Computed values

Task: estimate the HSE06 result for Co₂Fe₃V(PO₄)₆ [#1].
Answer: sizes of the largest moments within atomic spheres (Fe) 4.05 μB and sizes of the largest moments within atomic spheres (Co) 2.70 μB

Q: What does r2SCAN shifted to the HSE06 gap give for tristrontium tungstate (Sr₃WO₆) [#14]?
A: The refractive index at 589 nm (at 12° from c) is 2.02, the refractive index at 589 nm (at 23° from a) is 2.04 and the refractive index at 589 nm (along b) is 2.04.